DFT results

We ran r2SCAN+rVV10 on Pm-3m Pd3Sn(100) on F-43m ZrCoBi(100) and found that its shortest film–substrate distance is 2.49 angstrom and its potential step due to the interface dipole is 1.38 eV.
When a film of cubic TiN(100) on tetragonal K₂HgO₂(001) is calculated with r2SCAN+rVV10, the shortest film–substrate distance is 1.91 angstrom and the potential step due to the interface dipole is 2.02 eV.
We ran r2SCAN+rVV10 on a film of cubic LaSn₃(100) on rhombohedral AgInO₂(011̄2) and found that its shortest film–substrate distance is 2.29 angstrom and its potential step due to the interface dipole is -1.02 eV.
We ran r2SCAN+rVV10 on P-3m1 PtSe2(0001) on F-43m BeTe(110) and found that its shortest film–substrate distance is 3.65 angstrom and its potential step due to the interface dipole is 0.290 eV.
We ran r2SCAN+rVV10 on a film of orthorhombic FeAl₃Si₂(001) on cubic SrTiO₃(100) and found that its shortest film–substrate distance is 1.77 angstrom and its potential step due to the interface dipole is 0.447 eV.
When a film of orthorhombic SrSn(010) on trigonal SiO₂(011̄1) is calculated with r2SCAN+rVV10, the shortest film–substrate distance is 2.37 angstrom and the potential step due to the interface dipole is -2.91 eV.
When a film of tetragonal Ba₂Nb₅O₉(001) on tetragonal ZnSb₂O₆(100) is calculated with r2SCAN+rVV10, the shortest film–substrate distance is 1.78 angstrom and the potential step due to the interface dipole is -3.11 eV.
When a film of cubic Ir(100) on tetragonal CaWO₄(001) is calculated with r2SCAN+rVV10, the shortest film–substrate distance is 2.03 angstrom and the potential step due to the interface dipole is 1.07 eV.